Calculated properties

Calculations on Ta at the hcp Ru Σ13 (31-40)[0001] symmetric tilt boundary (one solute per 0.83 nm² of boundary area) with RPBE (remark: the same calculation in r2SCAN missed its lab check) yield an impurity segregation energy from substitutional solution in bulk ruthenium, energetically most favourable site (negative if bound) of -0.85 eV.